Q: What does RPBE//rev-vdW-DF2 give for MoF5 adsorbed on Mo(110) with a precoverage of 7.1 CH3 nm⁻² (1.12 nm² cell) (remark: the same calculation in rev-vdW-DF2 missed its lab check on clean surfaces; the layer rearranges into a higher form than its reference, and a lower one may exist)?
A: The adsorption energy E_ads (negative = bound) is -0.41 eV.

Q: What does r2SCAN+rVV10//rev-vdW-DF2 give for (CH3)3CNH2 adsorbed on Ir(111) precovered with 2.5 Me-amd per nm² (1.61 nm² cell, Me-amd: N,N'-dimethylacetamidinate) (remark: the same calculation in rev-vdW-DF2 missed its lab check on clean surfaces)?
A: The adsorption energy E_ads (negative = bound) is -1.25 eV.

Task: estimate the r2SCAN+rVV10//rev-vdW-DF2 result for (CH3)2NNH2 on Ru(0001) at an initial Cp coverage of 1.9 nm⁻² (1.59 nm² cell) (remark: the same calculation in rev-vdW-DF2 missed its lab check on clean surfaces).
Answer: adsorption energy E_ads (negative = bound) -1.53 eV

Q: What does optB88-vdW//rev-vdW-DF2 give for CO adsorbed on Rh(211) precovered with 9.4 CO per nm² (1.07 nm² cell) (remark: the same calculation in rev-vdW-DF2 missed its lab check on clean surfaces)?
A: The adsorption energy E_ads (negative = bound) is -1.49 eV and the shift in adsorption energy vs. the clean surface (positive if weaker) is 0.63 eV.

Q: What does HSE06-D3//r2SCAN+rVV10 give for aniline adsorbed on Ge(111), with one H on each top Ge atom (coverage 0.80 per nm², intact) (remark: not checked against measurements)?
A: The adsorption energy (negative if bound) is -0.53 eV.

Task: estimate the RPBE-D3//r2SCAN+rVV10 result for EtSH adsorbed on α-quartz SiO2(0001) with 9.7 F per nm² (coverage 0.70 per nm², intact) (remark: not checked against measurements).
Answer: adsorption energy (negative if bound) -0.25 eV

Q: What does RPBE-D3//r2SCAN+rVV10 give for SiH2I2 on the fully Si–H terminated Si(110) surface (coverage 0.80 per nm², intact) (remark: not checked against measurements)?
A: The adsorption energy (negative if bound) is -0.38 eV.

Task: estimate the RPBE-D3//r2SCAN+rVV10 result for AsH3 adsorbed on fluorinated monoclinic HfO2(001) with 7.6 bridging F per nm² (coverage 0.95 per nm², intact) (remark: not checked against measurements; one of several forms of this termination; the surface is metastable, as it has a lower form).
Answer: adsorption energy (negative if bound) -0.59 eV